{"formula": "cubic Cd4Te3Se", "sg": "P-43m, #215", "xc": "GGA-PBE", "remark": "doubtful: it includes the strain energy of another functional's geometry", "energy of mixing from CdTe and CdSe in the F-43m structure [meV/atom]": 10.13}
{"formula": "cubic Cd4TeSe3", "sg": "P-43m, #215", "xc": "r2SCAN+rVV10", "remark": "doubtful: it includes the strain energy of another functional's geometry", "energy of mixing from CdTe and CdSe in the F-43m structure [meV/atom]": 11.12}